Calculated properties

MnPd11 (Immm), -1.6% (001) biaxial strain; PBEsol (remark: not the ground state); density of states within about 0.4 eV of the Fermi level 1.440 states/eV per atom; spin polarisation near the Fermi level 9.84 %; largest spin moment on one atom 3.832 μB; energy relative to the unstrained cell 4.223 meV/atom; mean in-plane stress, positive in tension -3.010 GPa
ZrNbMo2Cr4C4 (I4mm); HSE06; density of states within about 0.4 eV of the Fermi level 0.463 states/eV per atom
Nb2Pt2Se5Te3 (P3m1); r²SCAN+rVV10; density of states within about 0.4 eV of the Fermi level 0.414 states/eV per atom
Y4BSeS2 (P2/m); r²SCAN+SOC; density of states within about 0.4 eV of the Fermi level 0.276 states/eV per atom
ZrTi3B2 (P-1), +1.5% biaxial strain in the (100) plane; r2SCAN; density of states within about 0.4 eV of the Fermi level 0.719 states/eV per atom; energy relative to the unstrained cell 6.402 meV/atom; mean in-plane stress, positive in tension 4.729 GPa
PtMn (P4/mmm); PBEsol+SOC (remark: doubtful: the run may have ended in a false, metastable or unconverged electronic or spin state); density of states within about 0.4 eV of the Fermi level 0.655 states/eV per atom; largest spin moment on one atom 3.421 μB [measured: ordered moment 4.3 μB (tetragonal, for Mn, 290 K)]
Pb2CuFeO3S (P4/nmm); MGGAC; density of states within about 0.4 eV of the Fermi level 0.272 states/eV per atom; spin polarisation near the Fermi level -46.32 %; largest spin moment on one atom 4.062 μB
Nb3Cr8Zn (P3m1); SCAN+rVV10; density of states within about 0.4 eV of the Fermi level 0.858 states/eV per atom
ordered Hf0.25Zr0.75P (P-6m2), P-6m2 chemical order, 20% hetero-pairs; r2SCAN; density of states within about 0.4 eV of the Fermi level 0.298 states/eV per atom; energy relative to the P-3m1 order -1.154 meV/atom
Ag4Ba2SrCaBi4 (C2/m); r²SCAN+SOC; density of states within about 0.4 eV of the Fermi level 0.086 states/eV per atom
Mo2Re2S7Se (P3m1); LDA (VWN); density of states within about 0.4 eV of the Fermi level 0.522 states/eV per atom
CrPt3Se8 (C2/m); OFR2; density of states within about 0.4 eV of the Fermi level 0.256 states/eV per atom; spin polarisation near the Fermi level 15.13 %; largest spin moment on one atom 2.882 μB